Simulation summary

Co(CO)4* → Co(CO)3* + CO* over CoSi(100) terminated by Co and Si, CH3 precoverage 5.1 nm⁻², cell cross-section 1.17 nm^2 | RPBE//rev-vdW-DF2 (remark: the barrier may be too low, as DFT didn't follow the whole path; no saddle was found on the path; the clean surface's value is doubtful) | ΔE_max of the proposed path (covered − clean surface, gas-phase reference): 1.16 eV